Computed values

PBEsol gives tellurium substituting for sulfur (TeS) (site 3 of 3) in hexagonal gallium(III) sulfide (1 in 18) a substitution energy of 1.05 eV.
BEEF-vdW predicts that a neutral vacant yttrium site (Va_{Y}) (site 1 of 2) in Y2VAsO8 (I-4m2) (36-atom cell) has a net spin moment of the cell of 3.001 μB and a largest spin moment on one atom of 0.412 μB.
WC predicts that a Tl2CrF6(10-11) slab (P-3m1) (10.4 Å film) has a work function of 6.21 eV.
TM predicts that a two-dimensional crystal of HRhS2 (Pmn21) (2 layers) has an electron affinity of 4.70 eV.
PET-OMAD-S (machine-learned potential) predicts that Y5InTe4 (I4/m) has a volume of 28.2 Å³ per atom.
HSE06 gives a two-dimensional crystal of Zr12S6Se17Cl a calculated gap between filled and empty levels of 0.000 eV.
HSE06 predicts that an Ag2Te2Se(100) slab (C2/m) (13.8 Å film) has a work function of 5.27 eV.
PET-OMAD-S (machine-learned potential) gives Sr3CaIr2Rh6 (R3m) a formation energy of -0.25 eV per atom.
PBEsol predicts that tantalum substituting for lithium (TaLi) in ilmenite lithium niobate (1 in 8) has a substitution energy of 2.14 eV.
r2SCAN+D3(BJ) predicts that Lu2In4C3At6 (C2/m) has a density of states within about 0.4 eV of the Fermi level of 0.146 states/eV per atom and an energy of mixing from Lu2CAt2 and In2CAt2 in the P-3m1 structure of -10.52 meV/atom.
HSE06 predicts that Ta substituting for Hf in Hf2Cr3Mn (R-3m) (1 in 8) has a substitution energy of -0.14 eV.
r2SCAN predicts that a neutral Ru vacancy in RuIr2Co (I-4m2) (32-atom cell) has a density of states within about 0.4 eV of the Fermi level of 1.021 states/eV per atom, a spin polarisation near the Fermi level of -7.89 %, a net spin moment of the cell of 19.08 μB and a largest spin moment on one atom of 1.920 μB.
MACE-MPA-0 (machine-learned potential) predicts that a WMnFeAl(110) slab (F-43m) (8.2 Å film) has a surface energy of 2.29 J/m².
PBEsol+D3(BJ) predicts that aluminum substituting for gallium (AlGa) in Ag2GaBSe4 (I-4) (1 in 4) (remark: doubtful: it includes the strain energy of another functional's geometry) has a substitution energy of -0.53 eV.
r2SCAN+D3(BJ)-ATM gives a neutral vacant hafnium site (VHf) (15-fold site) in Hf3InN (Cmcm) (30-atom cell) a density of states within about 0.4 eV of the Fermi level of 0.503 states/eV per atom.
LAK predicts that Ba3Sr3Ta2N6 (Pm) (remark: doubtful) has a mean electron effective mass of 0.81 electron masses.